2H-WS2
functional: rev-vdW-DF2
computed E_g^dir: 1.802 eV
experiment: smallest direct gap 2.0 eV (300 K, A exciton transition energy, exciton binding not added)